Computed values

GGA-PBEsol gives a (111)-oriented surface of K2VBr6 (potassium vanadium bromide) in Fm-3m (17.6 Å film) a density of states within about 0.2 eV of the Fermi level of 0.700 states/eV per atom, a spin polarisation near the Fermi level of 100 % and a largest spin moment on one atom of 1.060 μB. HSE predicts that a neutral In-on-Ga antisite (site 1 of 2) in InGa3Al2N6 in P2 (24-atom cell, from the pure elements) (remark: doubtful: it includes the strain energy of another functional's geometry) has a formation energy of 1.67 eV. AM05 predicts that a (110)-cut slab of SrCa2Al intermetallic (about 8 Å thick (on the ordered crystal's own axes), with Y for the outermost Ca) has a density of states within about 0.2 eV of the Fermi level of 1.178 states/eV per atom. HSE predicts that neutral Va_C (site 1 of 2) in V8GaC4 (vanadium gallium carbide) in P-1 (26-atom cell, from the pure elements) (remark: doubtful: it includes the strain energy of another functional's geometry) has a formation energy of 2.67 eV. r²SCAN predicts that a (100)-cut slab of MoFePtNi intermetallic (about 7 Å thick, with Mn for the outermost Fe) (remark: doubtful) has a work function of 4.51 eV. HSEsol gives the (010) surface of Ru2CoNiGe4 in Cm (5.6 Å film) a theoretical band gap of 0.00 eV. HSE gives Y4TeSe2 in R-3m a density of states within about 0.4 eV of the Fermi level of 0.467 states/eV per atom. GGA-PBEsol predicts that Nb_Ti in Zr3Ti2Sb3 (zirconium titanium antimonide) in P63/mcm (1 in 8) has a density of states within about 0.4 eV of the Fermi level of 0.904 states/eV per atom. r²SCAN predicts that Cu2CaSiSe3Te in Cm has a hole mass (harmonic mean over directions) of 0.555 m_e. r2SCAN+D3(BJ) predicts that ordered In0.5Ga0.5Se0.5Te0.5 in P3m1 has a formation energy of -0.47 eV per atom. HSE predicts that Zr2Rh3Si (zirconium rhodium silicide) in R-3m has a density of states within about 0.4 eV of the Fermi level of 0.446 states/eV per atom. r²SCAN gives the (100) surface of Rh2O3(II)-type Fe2O3 in Pbcn (3.4 Å film) a mean distance to the nearest neighbour of 1.918 Å, a distance between the film's outermost nuclei of 2.355 Å and a shortest distance between two atoms of 1.898 Å.